Calculated properties

Crystal; Symmetry; Case; Theory; Remark; Result
WNbTa₂S₈; P6̄m2; -; mBEEF; -; density of states within about 0.4 eV of the Fermi level 0.489 states/eV per atom
Ni₂ScGe₂; I4/mmm; -; N12; -; density of states within about 0.4 eV of the Fermi level 0.687 states/eV per atom
SnZnRh; F4̄3m; Ni_Zn, 1-in-8 replacement; DFT (PBEsol); -; density of states within about 0.4 eV of the Fermi level 0.528 states/eV per atom
Fe3InPb2; Cmmm; -; r2SCAN meta-GGA; -; "density of states within about 0.4 eV of the Fermi level 0.556 states/eV per atom; spin polarisation near the Fermi level -29.25 %; shear modulus (Hill average) 39.79 GPa; Young's modulus (Hill average) 101.3 GPa; largest spin moment on one atom 2.795 μB; Poisson's ratio (Hill average) 0.273"
Zr₆CN₅; C2/m; -; DFT-LDA; -; density of states within about 0.4 eV of the Fermi level 0.291 states/eV per atom
Sc₄As₃Te; P6₃/mmc; -; DFT (PBEsol); -; "density of states within about 0.4 eV of the Fermi level 0.301 states/eV per atom; shear modulus (Hill average) 55.01 GPa; Young's modulus (Hill average) 136.2 GPa; elastic constant C11 149.9 GPa; elastic constant C12 51.31 GPa; elastic constant C13 60.50 GPa"
Zn₂Ca₃Sr₂; P1̄; Sr_Ca⁰ (3-fold site), cell size N_atoms = 35; DFT (PBEsol); -; density of states within about 0.4 eV of the Fermi level 1.200 states/eV per atom
Ni₅Mn₂Si; Pbam; Mo_Mn, 1-in-8 replacement; BEEF-vdW; -; "density of states within about 0.4 eV of the Fermi level 0.675 states/eV per atom; spin polarisation near the Fermi level -16.39 %; net spin moment of the cell 35.28 μB; largest spin moment on one atom 3.503 μB"
Co₄IrZr; F4̄3m; V_Ir⁰, cell size N_atoms = 24; r2SCAN meta-GGA; -; "density of states within about 0.4 eV of the Fermi level 0.906 states/eV per atom; spin polarisation near the Fermi level -54.12 %; net spin moment of the cell 26.09 μB; largest spin moment on one atom 1.834 μB"
In5N4P; Cm; S substituting for N (site 4 of 4), 1 in 12; r2SCAN meta-GGA; -; density of states within about 0.4 eV of the Fermi level 0.087 states/eV per atom
MAX-phase GaTa₂C; -; Sc_Ta, 1-in-16 replacement; r2SCAN meta-GGA; -; density of states within about 0.4 eV of the Fermi level 0.325 states/eV per atom
Ga₄Co₂Hf₃; P6̄; Sn_Ga (9-fold site), 8.33% Sn substitution; HSE06 hybrid DFT; -; density of states within about 0.4 eV of the Fermi level 0.321 states/eV per atom
MoPt2Si3; Pmc21; -; HSE06 hybrid DFT; -; density of states within about 0.4 eV of the Fermi level 0.152 states/eV per atom
SnSr₂BaN; P2/m; Y_Ba, 1-in-6 replacement; HSE06 hybrid DFT; -; density of states within about 0.4 eV of the Fermi level 0.692 states/eV per atom
Ni₃Sc₃Mg₂; P6₃/mcm; -; DFT (PBEsol); -; density of states within about 0.4 eV of the Fermi level 0.798 states/eV per atom
NiY₂Mg; P4/mmm; Mg_Ni⁰, cell size N_atoms = 32; HSE06 hybrid DFT; -; density of states within about 0.4 eV of the Fermi level 0.568 states/eV per atom
CaBe2Ge2-type Ir₂YSi₂; -; Zn_Si (5-fold site), 12.5% Zn substitution; vdW-DF; -; density of states within about 0.4 eV of the Fermi level 0.472 states/eV per atom
BiCu₄Mg; F4̄3m; As_Bi, 1-in-4 replacement; HSE06 hybrid DFT; -; density of states within about 0.4 eV of the Fermi level 0.290 states/eV per atom
MoTi₂V₂C₅; R3m; Ti_V⁰ (site 2 of 2), cell size N_atoms = 40; SG4; doubtful: the cells may differ in a second way, such as a distortion that only some of them made, so their differences needn't come from the stated change; density of states within about 0.4 eV of the Fermi level 0.382 states/eV per atom
AuPt₃Sr₂Si₄; P4̄m2; Li_Au, 1-in-4 replacement; DFT (PBEsol); -; density of states within about 0.4 eV of the Fermi level 0.430 states/eV per atom
Ge₂Si₃C₃; Pm; Si_Ge⁰ (site 2 of 2), cell size N_atoms = 32; HSE06 hybrid DFT; -; density of states within about 0.4 eV of the Fermi level 0.129 states/eV per atom
Al₆Ga₂Ru; P31m; V_Ga⁰, cell size N_atoms = 27; AM05; -; density of states within about 0.4 eV of the Fermi level 0.361 states/eV per atom
TaNbW2C3; R3m; neutral Ta vacancy, 28-atom cell; HSE12s; -; density of states within about 0.4 eV of the Fermi level 0.311 states/eV per atom
Sr2CuO3; Immm; C substituting for O (next to 2 Cu), 6.67% C; BEEF-vdW; -; density of states within about 0.4 eV of the Fermi level 0.240 states/eV per atom
SnNiMg₁₄; Amm2; Snᵢ⁰, cell size N_atoms = 32; WC; -; density of states within about 0.4 eV of the Fermi level 0.402 states/eV per atom
In₈YLa₂Ca; R3m; -; BLYP; -; density of states within about 0.4 eV of the Fermi level 0.631 states/eV per atom
In₂Pt₉Mo; P4/mmm; Cu_Pt (site 3 of 4), 1-in-18 replacement; OFR2; -; density of states within about 0.4 eV of the Fermi level 0.592 states/eV per atom
AuPdCa; C2/m; Au_Ca⁰, cell size N_atoms = 36; DFT (PBEsol); -; density of states within about 0.4 eV of the Fermi level 0.360 states/eV per atom
InCuPd₄; C2/m; V_Pd⁰ (next to 3 Cu, 2 In and 7 Pd), cell size N_atoms = 36; DFT (PBEsol); -; density of states within about 0.4 eV of the Fermi level 0.580 states/eV per atom
RhMn₄Ta; F4̄3m; -; HISS; doubtful: the average over energy may be far from the value at the Fermi level itself, and can even change the other way; density of states within about 0.4 eV of the Fermi level 0.749 states/eV per atom
diamond cubic Sn; -; Ti_Sn, 1-in-32 replacement; optB88-vdW; -; density of states within about 0.4 eV of the Fermi level 0.234 states/eV per atom
Ca2Pt4AuSn3; C222; Cd substituting for Sn (5-fold site), 1 in 9; MS-B86bl; -; density of states within about 0.4 eV of the Fermi level 0.404 states/eV per atom